{"formula": "ZrGa2-type TiAl2", "xc": "DFT-r2SCAN", "lowest zone-center optical phonon frequency (negative if imaginary) [cm⁻¹]": 227.1}
{"formula": "rhombohedral La2PdTe", "sg": "R-3m, rhombohedral", "xc": "DFT-r2SCAN", "lowest zone-center optical phonon frequency (negative if imaginary) [cm⁻¹]": 63.30}
{"formula": "orthorhombic La2WN4", "sg": "Fddd, orthorhombic", "xc": "DFT-PBEsol", "lowest zone-center optical phonon frequency (negative if imaginary) [cm⁻¹]": 60.67, "mean electronic dielectric constant ε∞": 7.257, "isotropically averaged refractive index n(λ → ∞)": 2.694}
{"formula": "rhombohedral AcGaF6", "sg": "R-3m, rhombohedral", "xc": "DFT-HSE06", "lowest zone-center optical phonon frequency (negative if imaginary) [cm⁻¹]": -35.34}
{"formula": "tetragonal Zr2Cu2GeSiSb2", "sg": "P-4m2, tetragonal", "xc": "DFT-PBEsol", "lowest zone-center optical phonon frequency (negative if imaginary) [cm⁻¹]": 71.22, "phonon contribution to the basal-plane electrical resistivity at 300 K [uOhm cm]": 22.48, "300 K lattice-scattering resistivity along c [uOhm cm]": 89.82, "electron-phonon interaction constant lambda": 0.228, "electron mean free path λ (300 K) [nm]": 12.25}
{"formula": "tetragonal RbCuCl2", "sg": "P4/nmm, tetragonal", "xc": "DFT-r2SCAN", "lowest zone-center optical phonon frequency (negative if imaginary) [cm⁻¹]": 23.59}
{"formula": "ScSbNi2O6", "sg": "R3", "case": "-1.5% biaxial strain in the (11-20) plane, other dimensions held", "xc": "DFT-r2SCAN", "remark": "not the ground state", "lowest zone-center optical phonon frequency (negative if imaginary) [cm⁻¹]": 183.2}
{"formula": "orthorhombic Pb2Ge3C", "sg": "Imm2, orthorhombic", "xc": "DFT-r2SCAN", "lowest zone-center optical phonon frequency (negative if imaginary) [cm⁻¹]": 23.84}
{"formula": "monoclinic Sr2ZnNAs", "sg": "P21/m, monoclinic", "xc": "PET-OMat-S (machine-learned potential)", "lowest zone-center optical phonon frequency (negative if imaginary) [cm⁻¹]": 67.00, "average lattice thermal conductivity at 300 K [W/m·K]": 2.837, "κl,avg (300 K, no isotope scattering) [W/m·K]": 2.858}
{"formula": "normal spinel Zn2SnO4", "sg": "Fd-3m", "case": "on the lattice of Zn2PbO4", "xc": "PBEsol+U+SOC", "lowest zone-center optical phonon frequency (negative if imaginary) [cm⁻¹]": 99.24}
{"formula": "B1 CdS", "case": "-0.5% biaxial strain in the (110) plane", "xc": "DFT-HSE06", "lowest zone-center optical phonon frequency (negative if imaginary) [cm⁻¹]": 126.7}
{"formula": "cubic RhPSe", "sg": "P213, cubic", "case": "at 10 GPa", "xc": "HSE12s", "lowest zone-center optical phonon frequency (negative if imaginary) [cm⁻¹]": 156.8}